Computed values

NbMoS₃Se (P3m1, No. 156), Br(S) center (site 2 of 3), 1 in 12
functional: PBE+D3(BJ)
electronic DOS in a window of about ±0.4 eV centered on the Fermi energy: 0.347 states/eV per atom

MgZn₃O₄(112̄0) surface (P3m1, No. 156), 6.6 Å film
functional: DFT-PBE
electron affinity: 4.2 eV